## Sr2Sb2O2S3 [P2/c, no. 13]
DFT (r2SCAN) results
density: 4.51 g/cm³
energy above competing phases: 2 meV/atom
cohesive energy: 4.29 eV/atom

## NbVF6 (niobium vanadium fluoride) [P312, no. 149]
r²SCAN+U results
density: 4.03 g/cm³
energy above competing phases: 11 meV/atom

## KMgAlF6 (potassium magnesium aluminum fluoride) [Imma, no. 74]
DFT (PBE) results
density: 2.65 g/cm³
energy above competing phases: -3 meV/atom
cohesive energy: 4.83 eV/atom

## Cu3InSnSe5 [P1]
r²SCAN+rVV10 results
density: 5.80 g/cm³
energy above competing phases: 21 meV/atom
cohesive energy: 3.61 eV/atom

## LaAuSe2 (lanthanum gold selenide) [Pa-3, no. 205]
r²SCAN+rVV10 results
density: 7.86 g/cm³
energy above competing phases: 96 meV/atom
cohesive energy: 4.80 eV/atom

## NaBH4 [P63mc, no. 186]
DFT (PBE) results
density: 1.10 g/cm³
energy above competing phases: 32 meV/atom
cohesive energy: 3.03 eV/atom
experiment: NaBH4 (Fm-3m): density = 1.08 g/cm³

## NbNiB2 (niobium nickel boride) [Pnma, no. 62]
DFT (r2SCAN) results
density: 7.48 g/cm³
cohesive energy: 6.53 eV/atom
states at Fermi level: 0.43 per eV per atom

## CdCl2-type CdBr2 [R-3m]
r²SCAN+rVV10 results
density: 5.24 g/cm³
energy above competing phases: -110 meV/atom
cohesive energy: 2.48 eV/atom
experiment: density = 5.2 g/cm³ (298 K), cohesive energy = 2.25 eV per atom (heats of formation)

## Na2MnN2 (sodium manganese nitride) [I-4, no. 82]
r²SCAN+rVV10 results
density: 3.33 g/cm³
energy above competing phases: 181 meV/atom
cohesive energy: 3.30 eV/atom

## MgCo2O4 (magnesium cobalt oxide) [Fd-3m, no. 227]
DFT (r2SCAN) results
density: 5.19 g/cm³
energy above competing phases: -32 meV/atom
cohesive energy: 5.06 eV/atom

## KOsNBr4 [P4/nmm, no. 129]
DFT (PBE) results
density: 3.49 g/cm³
energy above competing phases: 66 meV/atom
cohesive energy: 3.40 eV/atom

## HfO2 (hafnium oxide) [C2/m, no. 12]
DFT (r2SCAN) results
density: 6.75 g/cm³
energy above competing phases: 178 meV/atom
cohesive energy: 7.64 eV/atom
experiment: HfO2 (monoclinic, P21/c): cohesive energy = 7.81 eV per atom (atomization enthalpy at 298 K, thermochemical cycle); HfO2 (tetragonal, P42/nmc): density = 10.1 g/cm³

## maricite-type NaMnPO4
r²SCAN+U results
density: 3.59 g/cm³
energy above competing phases: 9 meV/atom
experiment: density = 3.47 g/cm³ (natrophilite, single crystal, calculated from measured cell, X-ray cell)

## NaCrBr3 (sodium chromium bromide) [Pnma, no. 62]
r²SCAN+rVV10 results
density: 4.18 g/cm³
energy above competing phases: 33 meV/atom
cohesive energy: 3.14 eV/atom

## Ti8CoNi9Sn8 [P-42m]
DFT (r2SCAN) results
density: 7.55 g/cm³
energy above competing phases: 38 meV/atom
cohesive energy: 4.74 eV/atom
states at Fermi level: 0.19 per eV per atom

## CaBeSiO4 [P21/c]
DFT (r2SCAN) results
density: 3.13 g/cm³
cohesive energy: 6.29 eV/atom

## PbSc2O4 (lead scandium oxide) [Cmcm, no. 63]
DFT (PBEsol) results
density: 6.71 g/cm³

## ScRhSi [P-62m]
DFT (r2SCAN) results
density: 6.21 g/cm³
energy above competing phases: 35 meV/atom
cohesive energy: 5.85 eV/atom
states at Fermi level: 0.30 per eV per atom

## Li6MgSi2 (lithium magnesium silicide) [P3m1, no. 156]
DFT (PBE) results
density: 1.46 g/cm³
energy above competing phases: 12 meV/atom
cohesive energy: 2.50 eV/atom
states at Fermi level: 0.11 per eV per atom

## NaNi2P [P63/mmc]
DFT (r2SCAN) results
density: 4.44 g/cm³
energy above competing phases: 101 meV/atom
cohesive energy: 3.79 eV/atom
states at Fermi level: 0.55 per eV per atom

## TeSCl8 [Fmm2]
r²SCAN+D4 results
density: 2.59 g/cm³
energy above competing phases: -7 meV/atom

## SrSiOS2 [P212121, no. 19]
DFT (r2SCAN) results
density: 3.10 g/cm³
energy above competing phases: 52 meV/atom
cohesive energy: 5.17 eV/atom

## Ca2Sc2CSb2 [I4/mmm, no. 139]
r²SCAN+rVV10 results
density: 4.34 g/cm³
cohesive energy: 4.87 eV/atom
states at Fermi level: 0.023 per eV per atom

## SrCrSi2O6 [P4/m, no. 83]
r²SCAN+U results
density: 3.43 g/cm³

## Mn-Ni compound MnNi3 [P63/mmc, no. 194]
DFT (r2SCAN) results
density: 8.51 g/cm³
energy above competing phases: 32 meV/atom
cohesive energy: 4.47 eV/atom
states at Fermi level: 0.65 per eV per atom

## BaPtTeO6 [P312, no. 149]
DFT (PBE) results
density: 6.44 g/cm³
energy above competing phases: -67 meV/atom
cohesive energy: 4.58 eV/atom

## Bi2ZrS4 (bismuth zirconium sulfide) [R-3m, no. 166]
r²SCAN+rVV10 results
density: 6.31 g/cm³
energy above competing phases: 223 meV/atom
cohesive energy: 4.10 eV/atom
states at Fermi level: 0.47 per eV per atom

## HfCo3B2 [R-3m]
DFT (r2SCAN) results
density: 10.52 g/cm³
cohesive energy: 5.99 eV/atom
states at Fermi level: 0.314 per eV per atom

## La2IrAuBi2 [P-4m2]
DFT (r2SCAN) results
density: 10.62 g/cm³
energy above competing phases: 68 meV/atom
cohesive energy: 4.71 eV/atom
states at Fermi level: 0.01 per eV per atom

## PbSiN2 [Pna21, no. 33]
DFT (r2SCAN) results
density: 8.09 g/cm³
energy above competing phases: 212 meV/atom
cohesive energy: 4.80 eV/atom

## Tl4Hg3O4 [P2/m]
DFT (r2SCAN) results
density: 9.44 g/cm³
cohesive energy: 2.48 eV/atom

## SrMnSi2O6 [C2/c, no. 15]
r²SCAN+U results
density: 4.04 g/cm³
energy above competing phases: -4 meV/atom